DFT results

[DFT-PBE] (010) NbP2V surface in Imm2, No. 44, 4.9 Å film: work function = 4.58 eV
[HSE06@PBE] (11-20) wurtzite SeZn surface in P63mc, No. 186, 8.0 Å film: calculated band gap = 3.19 eV [measured: bulk SeZn (wurtzite, P63mc): band gap 2.8 eV (0 K, direct)]
[PBE+D3(BJ)] ice VIII (H2O) in I41/amd, N substituting for O, 25% N (remark: doubtful): change in volume per atom = 6.705 %
[HSE06@PBE] WMoTe4 in Pmmn, sheet, 2 layers: ionization potential = 4.81 eV